{"formula": "gaseous Zn(NEt2)2⁻", "case": "doublet, anion of: bis(diethylamido)zinc", "xc": "ωB97X-D3(BJ)", "remark": "the ion is at best metastable", "zero-point vibrational energy (ZPVE) [eV]": 7.472}
{"formula": "gaseous MgCl(OiPr)⁻", "case": "doublet, anion of: chloro(isopropoxo)magnesium", "xc": "ωB97X-D3(BJ)", "zero-point vibrational energy (ZPVE) [eV]": 2.680}
{"formula": "gaseous GeMe2(SiH3)", "case": "name: dimethyl(silyl)germanium", "xc": "ωB97X-D3(BJ)", "zero-point vibrational energy (ZPVE) [eV]": 2.669}
{"formula": "gaseous SiMe(OMe)2⁻", "case": "singlet, anion of: dimethoxo(methyl)silicon", "xc": "ωB97X-D3(BJ)", "zero-point vibrational energy (ZPVE) [eV]": 3.264}
{"formula": "gaseous MoO2Cl(NMe2)", "case": "name: chloro(dimethylamido)dioxomolybdenum", "xc": "ωB97X-D3(BJ)", "zero-point vibrational energy (ZPVE) [eV]": 2.478}
{"formula": "gaseous MoCl4I", "case": "name: tetrachloroiodomolybdenum", "xc": "ωB97X-D3(BJ)", "zero-point vibrational energy (ZPVE) [eV]": 0.170, "lowest normal-mode frequency (harmonic) [1/cm]": 29, "highest harmonic vibrational frequency [1/cm]": 446}
{"formula": "gaseous Sb(SH)⁺", "case": "doublet, cation of: (sulfanyl)antimony", "xc": "ωB97X-D3(BJ)", "zero-point vibrational energy (ZPVE) [eV]": 0.239}
{"formula": "gaseous SiCl2(OMe)⁻", "case": "singlet, anion of: dichloro(methoxo)silicon", "xc": "ωB97X-D3(BJ)", "zero-point vibrational energy (ZPVE) [eV]": 1.229, "lowest normal-mode frequency (harmonic) [1/cm]": 61, "highest harmonic vibrational frequency [1/cm]": 3092}
{"formula": "gaseous GaCl(OH)2⁺", "case": "doublet, cation of: chlorodihydroxogallium", "xc": "ωB97X-D3(BJ)", "zero-point vibrational energy (ZPVE) [eV]": 0.709, "lowest normal-mode frequency (harmonic) [1/cm]": 70, "highest harmonic vibrational frequency [1/cm]": 3853}
{"formula": "gaseous NEtMe2", "case": "name: ethyldimethylamine", "xc": "ωB97X-D3(BJ)", "zero-point vibrational energy (ZPVE) [eV]": 4.077}
{"formula": "gaseous Zr(NMe2)4⁻", "case": "doublet, anion of: tetrakis(dimethylamido)zirconium (TDMAZ)", "xc": "ωB97X-D3(BJ)", "remark": "the ion is at best metastable", "zero-point vibrational energy (ZPVE) [eV]": 8.738}
{"formula": "gaseous SiMe3(tBu)⁺", "case": "doublet, cation of: (tert-butyl)trimethylsilane", "xc": "ωB97X-D3(BJ)", "zero-point vibrational energy (ZPVE) [eV]": 6.327}
{"formula": "gaseous ZrCpMe2⁺", "case": "singlet, cation of: (cyclopentadienyl)dimethylzirconium", "xc": "ωB97X-D3(BJ)", "zero-point vibrational energy (ZPVE) [eV]": 4.191}
{"formula": "gaseous HfBr(NMe2)3⁻", "case": "doublet, anion of: bromotris(dimethylamido)hafnium", "xc": "ωB97X-D3(BJ)", "remark": "the ion is at best metastable", "zero-point vibrational energy (ZPVE) [eV]": 6.626}
{"formula": "gaseous P(NH2)⁺", "case": "doublet, cation of: amidophosphorus", "xc": "ωB97X-D3(BJ)", "zero-point vibrational energy (ZPVE) [eV]": 0.703}
{"formula": "gaseous GeCl4(NHMe2)⁺", "case": "doublet, in loosely held pieces, cation of: tetrachloro(dimethylamine)germanium", "xc": "ωB97X-D3(BJ)", "zero-point vibrational energy (ZPVE) [eV]": 2.655}
{"formula": "gaseous IrH2⁺", "case": "triplet, cation of: iridium dihydride", "xc": "ωB97X-D3(BJ)", "zero-point vibrational energy (ZPVE) [eV]": 0.338}
{"formula": "gaseous HfCl4(PMe3)⁻", "case": "doublet, anion of: tetrachloro(trimethylphosphine)hafnium", "xc": "ωB97X-D3(BJ)", "zero-point vibrational energy (ZPVE) [eV]": 3.247}
{"formula": "gaseous MoBr(CO)2", "case": "name: bromodicarbonylmolybdenum", "xc": "ωB97X-D3(BJ)", "remark": "a ground state's spin is unsure", "zero-point vibrational energy (ZPVE) [eV]": 0.450, "lowest normal-mode frequency (harmonic) [1/cm]": 36, "highest harmonic vibrational frequency [1/cm]": 2128}
{"formula": "gaseous Ni(MeCp)H⁻", "case": "doublet, anion of: hydrido(methylcyclopentadienyl)nickel", "xc": "ωB97X-D3(BJ)", "zero-point vibrational energy (ZPVE) [eV]": 3.116}
{"formula": "gaseous Me2CO", "case": "name: acetone", "xc": "ωB97X-D3(BJ)", "zero-point vibrational energy (ZPVE) [eV]": 2.291}
{"formula": "gaseous WOS2", "case": "name: oxodisulfidotungsten", "xc": "ωB97X-D3(BJ)", "zero-point vibrational energy (ZPVE) [eV]": 0.176}
{"formula": "gaseous ZrO(OH)⁻", "case": "singlet, anion of: hydroxooxozirconium", "xc": "ωB97X-D3(BJ)", "zero-point vibrational energy (ZPVE) [eV]": 0.405}
{"formula": "gaseous BH3(py)", "case": "name: trihydrido(pyridine)boron", "xc": "ωB97X-D3(BJ)", "zero-point vibrational energy (ZPVE) [eV]": 3.338}
{"formula": "gaseous HfH(NMe2)2⁻", "case": "singlet, anion of: bis(dimethylamido)hydridohafnium", "xc": "ωB97X-D3(BJ)", "zero-point vibrational energy (ZPVE) [eV]": 4.523}
{"formula": "gaseous SiBr(NMe2)3", "case": "name: bromotris(dimethylamino)silane", "xc": "ωB97X-D3(BJ)", "zero-point vibrational energy (ZPVE) [eV]": 6.860}
{"formula": "gaseous WI6⁺", "case": "doublet, rearranged, cation of: tungsten hexaiodide", "xc": "ωB97X-D3(BJ)", "zero-point vibrational energy (ZPVE) [eV]": 0.114, "lowest normal-mode frequency (harmonic) [1/cm]": 16, "highest harmonic vibrational frequency [1/cm]": 261}
{"formula": "gaseous Pt(CO)⁻", "case": "doublet, anion of: carbonylplatinum", "xc": "ωB97X-D3(BJ)", "zero-point vibrational energy (ZPVE) [eV]": 0.190}
{"formula": "gaseous PH2(tBu)⁺", "case": "doublet, cation of: (tert-butyl)phosphine", "xc": "ωB97X-D3(BJ)", "zero-point vibrational energy (ZPVE) [eV]": 3.802}
{"formula": "gaseous GeH2F⁺", "case": "singlet, cation of: fluorogermyl radical", "xc": "ωB97X-D3(BJ)", "zero-point vibrational energy (ZPVE) [eV]": 0.466}
{"formula": "gaseous SnH(vinyl)⁺", "case": "doublet, rearranged, cation of: hydrido(vinyl)tin", "xc": "ωB97X-D3(BJ)", "zero-point vibrational energy (ZPVE) [eV]": 1.431, "lowest normal-mode frequency (harmonic) [1/cm]": 205, "highest harmonic vibrational frequency [1/cm]": 3251}
{"formula": "gaseous MoCl3(OtBu)⁻", "case": "quartet, anion of: (tert-butoxo)trichloromolybdenum", "xc": "ωB97X-D3(BJ)", "zero-point vibrational energy (ZPVE) [eV]": 3.519}